Simulation summary

According to DLPNO-CCSD(T)/CBS//B3LYP-D4 plus ωB97M-V/SMD solvation, HO₂⁻-mediated Si–H bond oxidation of the Si model cluster Si(SiH₃)₃–H in water (no additional explicit water molecules, 1 M etchant, stepwise oxidation) (remark: this method missed its lab check; the change with temperature is unreliable; B3LYP-D4 and ωB97M-V disagree, so the saddle may be misplaced; with so few waters the barrier may be far off) has a log10 of the reaction rate per bond in 1/s from the Eyring equation at 80 °C with 1 M etchant of 4.8.

According to r²SCAN, a periodically ordered alloy containing 1 Fe_Mo per 16 Mo lattice sites in molybdenum (Im3̄m, no. 229) (neutral Mo₁₅Fe supercell, space group Pm-3m, uniaxial tension along [100], transverse stresses relaxed) has a length of the most stretched Mo–Mo bond at 0% tensile strain of 3.136 Å, a length of the most stretched Mo–Mo bond at 1% tensile strain of 3.169 Å, a length of the most stretched Mo–Mo bond at 2.5% tensile strain of 3.219 Å, a length of the most stretched Mo–Mo bond at 5% tensile strain of 3.301 Å, a length of the most stretched Mo–Mo bond at 7.5% tensile strain of 3.383 Å and a length of the most stretched Mo–Mo bond at 10% tensile strain of 3.465 Å.